Au_Hg in monoclinic mercuric cyanamide (space group P21/c, #14) (on 1 of 8 sublattice sites) was studied in r2SCAN, where its total magnetization of the cell equals 1 Bohr magnetons and its maximum local spin moment equals 0.168 Bohr magnetons.